V2WMo2 (R-3m); GGA-PBEsol; lowest optical phonon at the zone centre (negative if imaginary): 180.1 cm⁻¹
Cs2Cu2CrTe4 (C2/m); PET-OMat-S (machine-learned potential); lowest optical phonon at the zone centre (negative if imaginary): 41.97 cm⁻¹
CsRbPdGe2 (P-6m2); GGA-PBEsol; lowest optical phonon at the zone centre (negative if imaginary): 14.50 cm⁻¹
C14H9I (Pnma); HSE06+D3(BJ); lowest optical phonon at the zone centre (negative if imaginary): 19.03 cm⁻¹
Y3SbO6 (R-3); MACE-MPA-0 (machine-learned potential); lowest optical phonon at the zone centre (negative if imaginary): -163.8 cm⁻¹
CsNa2Cl3 (P-3m1); PET-OMAD-S (machine-learned potential); lowest optical phonon at the zone centre (negative if imaginary): 58.29 cm⁻¹
In6GaAs7 (R3); MACE-MPA-0 (machine-learned potential); lowest optical phonon at the zone centre (negative if imaginary): 56.34 cm⁻¹
Heusler UNi2In, (001) plane strained biaxially by +1.2%; SevenNet-l3i5 (machine-learned potential); lowest optical phonon at the zone centre (negative if imaginary): -35.73 cm⁻¹
HfRhPtZn (I-4m2); PET-OMat-S (machine-learned potential); lowest optical phonon at the zone centre (negative if imaginary): 122.5 cm⁻¹
AlBN2 (R3m); GGA-PBEsol; lowest optical phonon at the zone centre (negative if imaginary): 300.7 cm⁻¹
MoZn4Cd2 (I4/mmm); MACE-MPA-0 (machine-learned potential); lowest optical phonon at the zone centre (negative if imaginary): 44.83 cm⁻¹
Sr4AuAg3 (Pmm2); GGA-PBEsol (remark: doubtful: it relaxed to a cell whose proportions differ from the given one's by over 8%); lowest optical phonon at the zone centre (negative if imaginary): 37.41 cm⁻¹
Ti3N (P6_322); GFN1-xTB (tight binding); lowest optical phonon at the zone centre (negative if imaginary): 163.4 cm⁻¹
NaInSb (P1); PET-OMAD-S (machine-learned potential); lowest optical phonon at the zone centre (negative if imaginary): 52.42 cm⁻¹
Zr3TiS (Pm-3m); MACE-MPA-0 (machine-learned potential); lowest optical phonon at the zone centre (negative if imaginary): -68.15 cm⁻¹
HfCu2Zn (P4/mmm), cell parameters taken from TiCu2Zn; GGA-PBEsol; lowest optical phonon at the zone centre (negative if imaginary): 123.1 cm⁻¹
Pb2Ti2O5 (P4/mmm); HSE; lowest optical phonon at the zone centre (negative if imaginary): -209.9 cm⁻¹
BeCd6S7 (R3); GGA-PBEsol; lowest optical phonon at the zone centre (negative if imaginary): 53.72 cm⁻¹
FeNi9Cu2 (P4/mmm); PET-OMat-S (machine-learned potential); lowest optical phonon at the zone centre (negative if imaginary): 107.2 cm⁻¹
K2CuAuCl6 (I4/mmm); SevenNet-0 (machine-learned potential); lowest optical phonon at the zone centre (negative if imaginary): -53.40 cm⁻¹
In4Al3P6Sb (R3m); PET-OMAD-S (machine-learned potential); lowest optical phonon at the zone centre (negative if imaginary): 29.31 cm⁻¹
TiNbPt10 (C2/m); SevenNet-l3i5 (machine-learned potential); lowest optical phonon at the zone centre (negative if imaginary): 52.19 cm⁻¹
tetragonal CHN, at a pressure of 0.5 GPa; vdW-DF-cx; lowest optical phonon at the zone centre (negative if imaginary): 249.0 cm⁻¹
Li6UO6 (R-3m); r²SCAN; lowest optical phonon at the zone centre (negative if imaginary): 46.01 cm⁻¹; mean electronic relative permittivity: 3.038; long-wavelength refractive index (mean over directions): 1.743; birefringence (extraordinary less ordinary index): -0.065
Al2NbW5 (Cmmm); PET-MAD-S 1.6 (machine-learned potential); lowest optical phonon at the zone centre (negative if imaginary): 32.99 cm⁻¹
Pt3Cu2 (R-3m); PET-OMAD-S (machine-learned potential); lowest optical phonon at the zone centre (negative if imaginary): 44.11 cm⁻¹
C10F8 (P2_1/c), at a pressure of 0.5 GPa; r2SCAN+D3(BJ); lowest optical phonon at the zone centre (negative if imaginary): 30.73 cm⁻¹
TaMnRh6 (P4/mmm); MACE-MPA-0 (machine-learned potential); lowest optical phonon at the zone centre (negative if imaginary): 104.2 cm⁻¹
MnCoSi (P-62m); MACE-MPA-0 (machine-learned potential); lowest optical phonon at the zone centre (negative if imaginary): 139.0 cm⁻¹
Zr2VGe6 (C222); PET-OMat-S (machine-learned potential); lowest optical phonon at the zone centre (negative if imaginary): 85.40 cm⁻¹
La3Al4Ge2 (C2/m); MACE-MPA-0 (machine-learned potential); lowest optical phonon at the zone centre (negative if imaginary): 52.62 cm⁻¹
Li2PdBr6 (R-3); PET-OMat-S+D3(BJ) (machine-learned potential); lowest optical phonon at the zone centre (negative if imaginary): 73.02 cm⁻¹